DFT results

When Al2TaC2 in Imm2 is calculated with HSE06 (remark: doubtful: it includes the strain energy of another functional's geometry), the relative energy vs. C2/c ordering is 17.82 meV per atom.

We ran rev-vdW-DF2 on LuInCl6 in C2 and found that its relative energy vs. C2/c ordering is 7.445 meV per atom.

We ran HSE06 on NaSbTe2 in Amm2 (P1 order with 50% unlike pairs) and found that its relative energy vs. C2/c ordering is 14.93 meV per atom.

When Pb3SSe2 in C2/m (C2/m ordered phase) is calculated with HSE06, the relative energy vs. C2/c ordering is -1.178 meV per atom.

When SbTeSe4 in C2/m (R-3m ordered phase) is calculated with OFR2 (remark: doubtful: it includes the strain energy of another functional's geometry), the relative energy vs. C2/c ordering is -1.828 meV per atom.